When H at the Σ = 9 (221)[1$\bar{1}$0] symmetric tilt grain boundary in bcc Mo (interstitial solute, 3.36×10¹⁴ atoms/cm²) is calculated with r2SCAN + Landauer transport (remark: this method missed its lab check on pure metals' clean boundaries; may not be converged), the specific resistance added to the clean boundary's is 0.036 fΩ m², the specific resistance is 0.930 fΩ m², the mean electron reflection probability is 52.7 % and the Landauer conductance per area is 0.5667 ×10¹⁵ S/m².